With r2SCAN+rVV10, we obtain for the reaction Hf(NMe2)3* → Hf(NMe2)2* + NMe2* (further dissociation; following Hf(NMe2)4 → Hf(NMe2)3* + NMe2*; the grafted Hf is bonded to three O of the surface) on monoclinic-phase ZrO2(-111) with no adsorbates (1.33 nm² slab cell) an interatomic distance of the newly created N-Zr bond in the reaction product of 2.13 Å.